clean W(110), surface W atom (bonded to 10 W, and to Al of the adsorbate; level with the adsorbate-free surface's top heavy atom; one of 2 alike) beside the adsorbed product of the step AlMe2(OiPr) → AlMe(OiPr)* + Me*, adsorbate coverage of 0.88 per nm²; r2SCAN ΔSCF on r2SCAN+rVV10 geometries (remark: its lab check passed, but had no case like this; the product may have lower forms); binding energy of the W 4f7/2 photoemission line (zero at the Fermi level, calibrated using one measured line): 30.95 eV; W 4f7/2 BE shift from the substrate signal: -0.44 eV; W 4f7/2 XPS shift due to initial-state effects, measured from the substrate's own peak: -0.33 eV; final-state (screening) contribution to the W 4f7/2 binding energy shift from the substrate line: -0.11 eV
hydroxylated monoclinic ZrO2(-111), with 4.5 bridging OH per nm², W atom (bonded to 6 F, and to 2 O of the surface) of intact adsorbed WF6, coverage 0.75 per nm²; HSE06 ΔSCF on r2SCAN+rVV10 geometries (remark: its lab check passed, but had no case like this; its calibration, in a metal, may not carry over; a bond of the surface opens; less sure, as electrons probably drifted into a level that the hole pulls down; functionals disagree widely; less sure for a transition metal in a compound); W 4f7/2 BE (vs. E<sub>vac</sub> of the adsorbate-free surface, one-point calibration to experiment): 42.58 eV
Ir(111) with a quarter monolayer of O adsorbed at fcc hollows in a (2×2) pattern, W atom (bonded to O and 4 Cl, and to O of the surface) of intact adsorbed WOCl4, adsorbate coverage of 0.98 per nm²; r2SCAN ΔSCF on r2SCAN+rVV10 geometries (remark: its lab check passed, but had no case like this; partly dissociated, with a bond stretched by over 18%; its calibration, in a metal, may not carry over; at best metastable, as a reacted form is lower; a bond of the surface opens; less sure for a transition metal in a compound); binding energy of the W 4f7/2 photoemission line (zero at the Fermi level, calibrated using one measured line): 33.57 eV